Computed values

[DFT-r2SCAN] monoclinic HfO2 (P21/c, #14), hafnium-site calcium complexed with copper in an interstitial position, charge +1 (remark: such values missed their lab check): initial-state chemical shift of the oxygen 1s binding energy for one atom 5.7 Å from the centre of the defect, referenced to the perfect lattice = 0.46 eV